compound & symmetry & case & functional & remark & result \\
\hline
Cs3KAu2P2 & Pm & neutral F interstitial, 32-atom cell & EV93 & - & M_tot per cell 0.915 μ_B; largest atomic spin magnetic moment 0.156 μ_B \\
Sr3V2O8 & R-3m & Ce substituting for V, 1 in 4 & DFT-r2SCAN & doubtful & M_tot per cell 0.125 μ_B; largest atomic spin magnetic moment 0.033 μ_B \\
tungsten trioxide & P-421m, tetragonal & Bi_{W}, doped with 25% bismuth & MGGAC & doubtful & M_tot per cell 0.037 μ_B; largest atomic spin magnetic moment 0.004 μ_B \\
SnSi5C6 & Pmm2, orthorhombic & V_{C}^0 (site 1 of 4), 72 atoms per supercell & DFT (LDA) & doubtful & M_tot per cell 0.003 μ_B \\
CsKMgPb & P21/m, monoclinic & Li_{Mg}, 1 in every 8 substituted & B1WC & - & M_tot per cell 1 μ_B \\
TlGeSbBr6 & P312, trigonal & V_{Br}^0, 27 atoms per supercell & DFT (LDA) & - & M_tot per cell 0.999 μ_B; largest atomic spin magnetic moment 0.276 μ_B \\
CsKNa2Te2 & P4mm & neutral K vacancy, 24-atom cell & DFT-PBEsol & doubtful: the moment doesn't fit the electron count, so bands are partly filled on this k-mesh & M_tot per cell 0.595 μ_B; largest atomic spin magnetic moment 0.077 μ_B \\
InGaN2 & Cc, monoclinic & V_{Ga}^0 (site 2 of 2), 32 atoms per supercell & DFT-r2SCAN & - & M_tot per cell 3 μ_B; largest atomic spin magnetic moment 0.646 μ_B \\
wolframite-type indium niobate & - & Ag_{In}, doped with 25% silver & TASK & doubtful: the cells may be in different spin or electronic states, so their differences needn't come from the stated change & M_tot per cell 2 μ_B \\
AgF2H & R-3m, rhombohedral & V_{F}^0, 32 atoms per supercell & mBJ & - & M_tot per cell 1 μ_B; largest atomic spin magnetic moment 0.052 μ_B \\
CdZn3O4 & R-3m & Al substituting for Zn (site 2 of 2), 16.7% Al & DFT-PBEsol & doubtful & M_tot per cell 0.120 μ_B; largest atomic spin magnetic moment 0.038 μ_B \\
Cs2GeBr6 & Fm-3m, cubic & Br_{Ge}^0, 36 atoms per supercell & r2SCAN+rVV10 & - & M_tot per cell 1 μ_B; largest atomic spin magnetic moment 0.338 μ_B \\